orthorhombic SrCaZnBiAs [Cmc21] by PBEsol (remark: doubtful: the gap is so narrow that the bands may be inverted) → hole mass (harmonic mean over directions) 0.071 m_e
trigonal Al2B6N5P3 [P3m1] by MS2 → hole mass (harmonic mean over directions) 0.404 m_e
monoclinic BaNbSbO6 [Cm] by mBEEF (remark: doubtful) → hole mass (harmonic mean over directions) 3.860 m_e
orthorhombic K2Li2ZrTe4 [C222] by LDA → hole mass (harmonic mean over directions) 0.513 m_e